DFT results

| Crystal | System | Theory | Remark | Result |
|---|---|---|---|---|
| a-InGaZnO4 at a low density of 4.75 g/cm³ | Zn atom (bonded to 4 O; 3.92 Å from the defect) at an O vacancy holding one H (charge +1; as H on metal; the missing O was bonded to 1 In and 2 Ga; nearest metals In at 2.0 Å, Ga at 2.7 Å, Ga at 2.9 Å, Zn at 3.2 Å and Zn at 3.3 Å) | r2SCAN | not checked against measurements; a learned potential made the glass; includes a lasting rearrangement of the glass; without the cell's charged background, about 0.2 eV higher per unit of positive charge; with the core hole its sign may differ | ΔEB(Zn 1s, initial state) with respect to the pristine-film Zn average 0.09 eV; initial-state ΔBE(Zn 1s) vs. the same atom without the defect -0.03 eV |
| Si-I | defect pair of an interstitial Co atom and C at a substitutional site (Co(i)–C(Si)), charge 0, spin 1/2, about C2v symmetry, nucleus: Si with 4 Si at 2.35 to 2.46 Å and 1 Co at 2.66 Å, 2.66 Å from the atom with the most spin, mean of 4 alike | PBEsol on HSE06 geometries | - | Voronoi spin population of the atom 0.006 electrons |